DFT results

Crystal  Space group  System  Method  Remark  Result
ordered Ga0.75Al0.25P  P-43m  O_P  hybrid DFT (HSE06)  -  FWHM at 300 K of the luminescence from hole capture by a centre of charge 0 0.33 eV
NpAl2  Fd-3m  (110) surface, ending in NpAl over Al and, on the other side, ending in Al over NpAl  DFT (r2SCAN)  -  average surface formation energy 1.49 J/m2; average isotropic surface stress (positive = tensile) 0.9 N/m
Ca4AsPO  I4mm  V_O  r2SCAN with HSE06 band edges  further charges may be stable  ZPL (h⁺ capture at q = 0) 1.42 eV; structural relaxation energy after a defect of charge 0 captures a hole 0.34 eV; ⟨ħω⟩ (h⁺ capture, initial q = 0) 39 meV; S (Huang–Rhys, lower bound) for h⁺ capture at q = 0 8.7; classical barrier for nonradiative hole capture in charge state 0 0.86 eV; peak photon energy emitted if hole capture by the 0 charge state is radiative 1.08 eV
baddeleyite (ZrO2)  -  (Hf_Zr–Ti_Zr) defect complex  hybrid DFT (HSE06)  -  E_bind ((Hf_Zr–Ti_Zr)[+1] from Hf_Zr[0] + Ti_Zr[+1], positive = bound) -0.09 eV; E_bind ((Hf_Zr–Ti_Zr)[0] from Hf_Zr[0] + Ti_Zr[0], positive = bound) 0.00 eV; E_bind ((Hf_Zr–Ti_Zr)[-1] from Hf_Zr[0] + Ti_Zr[-1], positive = bound) 0.01 eV; E_bind ((Hf_Zr–Ti_Zr)[-2] from Hf_Zr[0] + Ti_Zr[-2], positive = bound) 0.02 eV
SrCoSi  P4/nmm  -  r2SCAN+rVV10  -  mean atomic volume 22.5 Å^3/atom
MgCdGe2As4  I-4  neutral Cd vacancy, Cd-rich  r2SCAN+rVV10  -  energy of formation with atoms fixed at their unrelaxed positions 3.04 eV; change in net magnetisation 0.0 Bohr magnetons
Sn0.25Pt0.75O2  P42/mnm  disordered solid solution  DFT (r2SCAN)  The cell didn't keep the structure that is given, since the atoms of one kind of site moved 0.23 Å together, so its values are those of a distorted form  E_mix -13.0 meV/atom; alloy interaction parameter -0.208 eV per shared site; net spin magnetization 0.00 μ_B/atom; ρ 10.39 g/cc; relative volume deviation from Vegard's law -1.0 %
Gd2BiO2  I4/mmm  dilute Co impurity  DFT (r2SCAN)  it replaces Bi  dissolution energy at saturation 1.56 eV; volume change 2.7 Å³ per solute atom; impurity moment μ_imp 1.9 Bohr magnetons
YInSe3  P3m1  -  r2SCAN+rVV10  -  strain ε of the layer when freed from the bulk -0.2 %; interlayer distance in the bulk crystal 9.66 Å; shortest interlayer contact 3.77 Å
BeSnAsP  Cc  -  DFT (r2SCAN)  -  closest Be–P contact distance 2.19 Å; closest Be–As contact distance 2.28 Å; closest Sn–P contact distance 2.53 Å
orthorhombic LaInO3  -  Zr_La, in the growth that favours it most  r2SCAN with HSE06 band edges  further charges may be stable  formation energy with the Fermi level at midgap 0.76 eV
KLaS2  R-3m  K_La, in the growth that favours it most  r2SCAN+rVV10 with HSE06 band edges  -  formation energy with the Fermi level at midgap 0.54 eV
K3(CO3)F  R-3c  O vacancy  r2SCAN with HSE06 band edges  further charges may be stable  number of unpaired electrons (q = +2) 0.00; number of unpaired electrons (q = +1) 1; number of unpaired electrons (q = 0) 0.00
stannite Cu2HgSnTe4  -  V_Sn, in the growth that favours it most  r2SCAN+rVV10 with HSE06 band edges  further charges may be stable  formation energy with the Fermi level at midgap 2.15 eV
Al3.5Ir0.5C3  R-3m  random alloy  DFT (r2SCAN)  -  E_mix 86.4 meV/atom; alloy interaction parameter 1.382 eV per shared site; net spin magnetization 0.00 μ_B/atom; ρ 4.59 g/cc; relative volume deviation from Vegard's law 1.1 %
SrCu2(SeO3)2Cl2(101) surface  P21  terminated by CuCl over SeO  DFT (r2SCAN)  -  surface formation energy 0.35 J/m2
wurtzite-stannite Cu2HgSiS4(110) surface  -  terminated by HgS over CuS  DFT (r2SCAN)  -  surface formation energy 0.26 J/m2
Cu2CdSnTe3S  Cm  V_Cd, in the growth that favours it most  r2SCAN+rVV10 with HSE06 band edges  -  formation energy with the Fermi level at midgap 0.91 eV
CuHg2BS4  I-4  V_Hg, site 2c at 0 0.5 0.25  r2SCAN with HSE06 band edges  -  (+2/-2) CTL above the VBM 0.23 eV; (+2/-2) CTL below the CBM 1.02 eV
ordered GaAs0.75P0.25  P-43m  P_Ga  r2SCAN with HSE06 band edges  -  number of unpaired electrons (q = +2) 0.00; number of unpaired electrons (q = +1) 1; number of unpaired electrons (q = 0) 0.00; number of unpaired electrons (q = -1) 1
MgCd3Se4  P-43m  (100) surface, ending in half a plane of Cd over 2 Se, from the bulk band edges  r2SCAN+rVV10  -  ionization potential 5.92 eV
wurtzite GaP  P63mc  Sn_Ga  DD-RSH-CAM  further charges may be stable  (+1/-1) CTL above the VBM 2.11 eV; (+1/-1) CTL below the CBM 0.18 eV
RbBiCr4O14  P21/c  V_Bi  hybrid DFT (HSE06)  -  (+3/+2) CTL above the VBM 0.73 eV; (+3/+2) CTL below the CBM 2.69 eV; (+2/+1) CTL above the VBM 0.98 eV; (+2/+1) CTL below the CBM 2.45 eV; (+1/-3) CTL above the VBM 1.61 eV; (+1/-3) CTL below the CBM 1.82 eV
BiAl2S4  P4/nnc  -  r2SCAN with HSE06 band edges  only lower bounds  depth of the n-type pinning level below E_C 0.72 eV
Mg3Ru2  P4132  (100) surface, ending in Mg over Ru  DFT (r2SCAN)  -  surface formation energy 1.51 J/m2
Ca2Ta2O7  C2/m  V_O, site 4i at 0.43 0 0.71  DD-RSH-CAM  -  (+2/+1) CTL above the VBM 4.71 eV; (+2/+1) CTL below the CBM 3.67 eV; (+1/0) CTL above the VBM 5.33 eV; (+1/0) CTL below the CBM 3.05 eV; (0/-1) CTL above the VBM 6.99 eV; (0/-1) CTL below the CBM 1.39 eV
Fe4Al3Ge(110) surface  P4/mmm  terminated by Fe4Al3Ge over Fe4Al3Ge  DFT (r2SCAN)  -  vertical relaxation of surface aluminum (negative towards the centre of the slab) 0.16 Å; vertical relaxation of surface germanium (negative towards the centre of the slab) 0.40 Å
Sc4Te4Se  C2/m  (001) surface, ending in Te over Sc and Te  r2SCAN+rVV10  -  surface formation energy 0.45 J/m2
ordered Mg0.5Cd0.5Te  R3m  Li_Mg, in the growth that favours it most  r2SCAN+rVV10 with HSE06 band edges  -  formation energy with the Fermi level at midgap 0.20 eV
LaZnSbO  P4/nmm  Zr_La, in the growth that favours it most  r2SCAN with HSE06 band edges  -  formation energy with the Fermi level at midgap 1.06 eV
Cs2ReO3Cl3  Pnma  (101) surface, ending in 2 Cl over CsCl, from the bulk band edges  r2SCAN+rVV10  -  ionization potential 6.91 eV
Ba3Sc4O9  R-3m  self-trapped hole  DFT (r2SCAN)  -  self-trapping energy E_ST 0.41 eV; level energy relative to the VBM (E − E_VBM) 1.73 eV; distortion energy E_dist 1.32 eV